First-principles data

BiGaIn2 in P4/mmm, No. 123 by r²SCAN+rVV10 => bare conduction-electron plasma energy Ep 8.64 eV, minimum unscreened ħω_p over polarizations 7.87 eV, first (lowest) plasmon energy 11.94 eV, −Re(ε)/Im(ε) at a wavelength of 633 nm 1.4, αs (opaque sample) 16 %, T_vis of a 10 nm film 13 %
In3IrPtY3 in P-6, No. 174 by r²SCAN => bare conduction-electron plasma energy Ep 4.07 eV, minimum unscreened ħω_p over polarizations 3.56 eV, first (lowest) plasmon energy 13.15 eV, −Re(ε)/Im(ε) at a wavelength of 633 nm 0.26, αs (opaque sample) 38 %, T_vis of a 10 nm film 27 %